First-principles data

PBEsol+DMFT gives a neutral Sn vacancy (site 2 of 2) in TiSn2PtSe8 (P3m1) (36-atom cell) a largest lasting moment of a d shell in the paramagnet of 0.060 μB and a largest instantaneous moment of a d shell of 1.440 μB.
PBEsol+DMFT predicts that Al<sub>2</sub>MnFe (P4/mmm, no. 123) has a largest lasting moment of a d shell in the paramagnet of 2.544 μB and a largest instantaneous moment of a d shell of 2.940 μB.
PBEsol+DMFT gives a V<sub>Ti</sub><sup>0</sup> center in copper titanate (P-1, no. 2) (30-atom supercell) a largest lasting moment of a d shell in the paramagnet of 0.933 μB and a largest instantaneous moment of a d shell of 1.004 μB.
PBEsol+DMFT predicts that a NiY<sub>2</sub>BaO<sub>5</sub>(100) slab (Immm, no. 71) (film 5.6 angstroms in thickness) (remark: not the ground state) has a largest lasting moment of a d shell in the paramagnet of 1.891 μB and a largest instantaneous moment of a d shell of 1.923 μB.